r2SCAN+SOC run on rhombohedral InSr2KBr6 (space group R3) finished: electron effective mass m* = 0.93 m_e
HISS+SOC run on wurtzite-kesterite silver zinc tin sulfide, -0.75% equibiaxial strain in (001) finished: computed smallest direct gap = 2.445 eV, energy relative to the unstrained structure = 0.707 meV/atom, average of the two in-plane principal stresses (tension taken as positive) = -0.656 GPa
GGA-PBEsol run on orthorhombic Sn2Pb3Se2Te3 (space group Imm2) finished: ΔEf = -0.39 eV per atom
r²SCAN run on NbVMn2 (space group Fm-3m) finished: Poisson's ratio (Voigt–Reuss–Hill average) = 0.297, longitudinal sound speed in the polycrystalline material = 6.954 km/s, polycrystalline shear wave velocity = 3.738 km/s, elastic Debye temperature θD = 529.2 K
r2SCAN+D3(BJ) run on PSe2 (space group C2) finished: theoretical density = 3.970 g/cm³, mean nearest-neighbour (NN) spacing = 2.286 angstrom, cell length a = 14.83 angstrom, unit-cell edge length b = 4.294 angstrom, c-axis lattice parameter = 11.82 angstrom, cell angle beta (conventional cell) = 122.9 degrees
HSE06+D3 run on orthorhombic LaBrI2 (space group Cmcm), +3% equibiaxial strain in (010) finished: computed energy band gap = 3.52 eV
GGA-PBEsol run on TaCo2B4 (space group Immm) finished: intrinsic resistivity at 300 K = 8.5 μΩ cm
PET-OMat-S (machine-learned potential) run on Li2Ba2ZrSeS4 (space group C2/m) finished: V/N = 24.9 A^3/atom
r²SCAN run on rhombohedral ordered Ta0.8Nb0.2 (space group R-3m) (remark: without LO-TO splitting) finished: maximum zone-center phonon frequency (no LO-TO splitting) = 179 cm^-1
HSE run on trigonal Cu2CaSe2 (space group P-3m1) finished: computed smallest direct gap = 1.828 eV, harmonic average of the effective mass of holes over crystal directions = 0.335 m_e
HSE03 run on rhombohedral SnZnCuBa (space group R3m) finished: D(E) averaged from about 0.2 eV below to about 0.2 eV above EF = 0.563 states/eV per atom, average Fermi velocity = 4.930 10⁵ m/s
optB88-vdW run on tetragonal MnIrCaSi2 (space group I-4m2) finished: ΔEf = -0.68 eV per atom
HISS run on orthorhombic Pd2Ta (space group Immm), uniaxial strain ∥ [001]: -2.25%, transverse dimensions constant (remark: without LO-TO splitting) finished: maximum zone-center phonon frequency (no LO-TO splitting) = 234 cm^-1
HSE12 run on cubic Na2KAs (space group Fm-3m), keeping the KNa2Sb lattice finished: computed energy band gap = 0.81 eV
r²SCAN run on FrPdS2 (space group Cmcm) (remark: doubtful: two programs disagree under PBEsol) finished: ΔEf = -0.66 eV per atom
GGA-PBEsol run on monoclinic Ca3S2BrCl (space group Cm) (remark: without LO-TO splitting) finished: maximum zone-center phonon frequency (no LO-TO splitting) = 282 cm^-1
HSE12s run on hexagonal Ta3C2P (space group P63/mmc) finished: D(E) averaged from about 0.4 eV below to about 0.4 eV above EF = 0.273 states/eV per atom
SevenNet-0 (machine-learned potential) run on tetragonal NiGaLa2B2N2 (space group P-4m2) finished: K0 = 161 GPa
r²SCAN run on orthorhombic CoV2Si2 (space group Immm) finished: theoretical density = 5.827 g/cm³, mean nearest-neighbour (NN) spacing = 2.323 angstrom, cell length a = 3.536 angstrom, unit-cell edge length b = 4.871 angstrom, c-axis lattice parameter = 7.182 angstrom, Co-site bond length averaged over the 4 nearest neighbours = 2.188 angstrom
GGA-PBEsol run on triclinic AlLuIn2Se2S4 (space group P1) finished: average ε∞ = 9.063, orientationally averaged refractive index in the long-wavelength limit = 3.010
DFT-LDA run on rhombohedral CdSiF6 (space group R-3), +2% equibiaxial strain in (10-10) finished: V/N = 11.6 A^3/atom
GGA-PBEsol run on orthorhombic Ga2Al2SbAs3 (space group Pmm2) (remark: without LO-TO splitting) finished: maximum zone-center phonon frequency (no LO-TO splitting) = 368 cm^-1
PET-OMat-S (machine-learned potential) run on rhombohedral BeRb4P2 (space group R-3m) finished: V/N = 37.0 A^3/atom
r²SCAN run on orthorhombic Mo2ZrTaP4 (space group Pmm2), keeping the TaNbMo2P4 lattice finished: D(E) averaged from about 0.2 eV below to about 0.2 eV above EF = 0.323 states/eV per atom
HSE run on tetragonal LaTeSe2O (space group P4/nmm) finished: computed energy band gap = 0.00 eV
TM run on Cr3Si-type SnMo3 finished: ΔEf = -0.07 eV per atom
PET-MAD-S 1.6 (machine-learned potential) run on cubic Laves phase Pt2Sr finished: ΔEf = -0.96 eV per atom
DFT-LDA run on rhombohedral Al3ScInN5 (space group R3m), under uniaxial strain of +1.2% in the [0001] direction finished: energy relative to the unstrained structure = 1.751 meV/atom, axial stress under uniaxial loading (tensile positive) = 3.949 GPa
GGA-PBEsol run on hexagonal Sc4CdC2S (space group P-6m2) finished: elastic constant C33 = 165.6 GPa, elastic constant C44 = 16.53 GPa, Poisson's ratio (Voigt–Reuss–Hill average) = 0.314, longitudinal sound speed in the polycrystalline material = 5.793 km/s, polycrystalline shear wave velocity = 3.015 km/s, elastic Debye temperature θD = 393.9 K
GGA-PBEsol run on rhombohedral TlSr2NaCl6 (space group R3) finished: K0 = 23 GPa
r²SCAN run on Mg3CdF8 (space group Immm) finished: largest normal-mode wavenumber at the simulation cell's Brillouin-zone center = 534.1 cm^-1, enthalpy of mixing ΔH_mix from the P42/mnm end members MgF2 and CdF2 = 26.25 meV/atom
PBEsol+SOC run on trigonal VZrBr6 (space group P-31m), under an applied pressure of 4.5 GPa finished: magnetic moment = 0.00 Bohr magnetons per atom